compound	symmetry	case	functional	remark	result
NdTiSbO6	P-1, #2	hydrogen interstitial	a hydrogen-like model (on r²SCAN's band mass)	a hydrogen-like estimate; 4f levels left out	donor ionisation energy EC − ED calculated with HSE06 0.03 eV; deepest defect level from the nearest band edge (HSE06) 0.03 eV
BiInTeO6	P312	-	r2SCAN	-	magnetic moment 0.0 μB per atom
Ti2TaB6	P6/mmm	-	r2SCAN	-	magnetic moment 0.0 μB per atom
BeZnSi2As4	P222_1, #17	-	r2SCAN	-	compression modulus 80 GPa
NaAc2SbO6	P2_1/c, #14	-	HSE06	-	calculated E_gap 5.3 eV
scandium zirconium titanium nitride (Sc8Zr4Ti8N19)	R-3m, #166	-	r2SCAN	-	magnetic moment 0.0 μB per atom
CaTh2Ge2	P4/mbm	-	the learned potential PET-MAD, at its own relaxed structure and not DFT's	-	volume after relaxation with a machine learning potential 27.17 Å³ per atom; formation energy ΔEf with structures relaxed and evaluated by a machine-learned interatomic potential -0.714 eV per atom; MLIP energy above competing phases (MLIP-relaxed structures) 92 meV/atom
cobalt germanide (CoGe)	Pnma, #62	non-spin-polarized	r2SCAN	-	average volume per atom 13 Å³ per atom
LaY3Hf2Ta2N10	Amm2, #38	-	r2SCAN	-	formation enthalpy -1.7 eV per atom
bismuth iridium oxide (Bi6IrO12)	R-3, #148	(21-31) surface plane	r2SCAN	perhaps lowered by a distortion	E_surf 0.4 J m-2
Mg13Cd4Al12	I-43m	-	r2SCAN	-	calculated E_gap 0.0 eV
titanium vanadium oxide (TiVO4)	C2/m, #12	-	r2SCAN	-	average surface energy of the equilibrium crystal shape 0.86 J m-2; fraction of the Wulff shape covered by the predominant {hkl} family 24 %; particle flatness (Wulff model) 1.05; elongation of the Wulff polyhedron 1.23; Wadell sphericity of the Wulff polyhedron 0.90; ΔEf (5 nm particle) -2.887 eV per atom
Y3MgONSe3	P2_1/m, #11	-	HSE06	-	calculated Eg^dir 1.60 eV
SiH2S	Amm2	-	r²SCAN+rVV10	-	formation enthalpy -0.3 eV per atom
Hf4Nb8TlSi12Sb8Te4	Cm, #8	-	r²SCAN+rVV10	-	calculated E_gap 0.0 eV
Ba3SnSe3S	R3m, #160	-	r²SCAN+rVV10	-	ρ_calc 4.89 g cm⁻³; ΔE vs. competing phases 18 meV/atom; cohesive energy 4.59 eV per atom